DFT results

Compound & Symmetry & Theory & Mean distance from the Ru site to its 6 nearest neighbours [Å] \\
\hline
RuBr$_{3}$ & #12 & r2SCAN+rVV10 & 2.503 \\